First-principles data

Task: estimate the optB88-vdW//rev-vdW-DF2 result for the reaction RhCp(CO)2* → Rh(cyclo[CCHCHCHCH])(CO)2* + H* on Rh(100) (remark: the same calculation in rev-vdW-DF2 missed its lab check; an adsorbate's ring lies on the surface, and has nearly left its metal).
Answer: activation energy from the adsorbed reactant 0.53 eV

Q: What does RPBE//rev-vdW-DF2 give for the reaction Ru(cod)(CO)3* → Ru(CO)3* + cod* on Ru(0001) precovered with 7.5 CO per nm² (1.59 nm² cell, cod: 1,5-cyclooctadiene) (remark: a ligand is bound by another atom than usual; only an estimate, as no saddle converged; the reactant is unbound in this method, so this means little)?
A: The activation energy from the adsorbed reactant is 2.92 eV.